DFT results

When Pt3Cu (space group Pmmm) is calculated with AM05, the electronic DOS in a window of about ±0.2 eV centered on the Fermi energy is 1.332 states/eV per atom and the Fermi velocity averaged over the Fermi surface is 2.746 10⁵ m/s.
We ran DFT-PBE on TiRu<sub>2</sub>Al (space group No. 123) and found that its electronic DOS in a window of about ±0.2 eV centered on the Fermi energy is 0.639 states/eV per atom and its Fermi velocity averaged over the Fermi surface is 3.787 10⁵ m/s.
When rock-salt rubidium bromide (1 GPa) is calculated with PBE+SOC, the hole effective mass (harmonic mean over directions) is 1.318 mₑ.
When ZrTi<sub>2</sub>Nb<sub>2</sub>N<sub>5</sub> (space group No. 160) (-2.4% [0001] uniaxial strain) is calculated with DFT (r2SCAN) (remark: doubtful: the k-mesh, or the interpolation on it, may be too coarse), the electronic DOS in a window of about ±0.2 eV centered on the Fermi energy is 0.425 states/eV per atom.
We ran DFT-PBE on ordered Hf<sub>0.5</sub>Zr<sub>0.5</sub>N (space group No. 123) (remark: without LO-TO splitting) and found that its highest optical phonon frequency at Γ is 512 cm^-1.
When ZrTa<sub>2</sub>TiSi<sub>4</sub> (space group No. 47) (1.5 GPa) is calculated with DFT-PBEsol, the volume is 15.5 Å³ per atom.
We ran DFT-PBEsol on face-centered cubic nickel and found that its electronic DOS in a window of about ±0.2 eV centered on the Fermi energy is 1.627 states/eV per atom, its Fermi velocity averaged over the Fermi surface is 2.962 10⁵ m/s, its near-E<sub>F</sub> spin polarization is -79.63 %, its arithmetic mean of the Voigt and Reuss shear moduli is 109.8 GPa, its Hill Young's modulus E<sub>H</sub> is 283.3 GPa and its elastic stiffness c44 is 151.1 GPa. When it is measured, the shear modulus is 77 GPa, the Young's modulus is 199.5 GPa (293 K, unmagnetised, soft) and the C44 is 124.7 GPa (cubic, single crystal, 298 K).
We ran RPBE on Ni<sub>2</sub>AlAs (space group No. 31) (biaxial ε<sub>∥</sub> = +1.6%, (001) plane) and found that its computed E<sub>gap</sub> is 0.00 eV.